[r2SCAN meta-GGA] Pt6Si5 (P21/m), (21-3) surface: γ_surf = 1.58 J m-2